| Crystal | Space group | Case | Method | E_vac − EF [eV] |
|---|---|---|---|---|
| (001)-oriented PtPd₄Cu₄ surface | I4/mmm | film 5.6 angstroms in thickness | hybrid DFT (HSE06) | 4.91 |